intermetallic LaAu4Pd in No. 216 was studied in HISS (remark: without LO-TO splitting), where its highest zone-center phonon equals 215 cm⁻¹.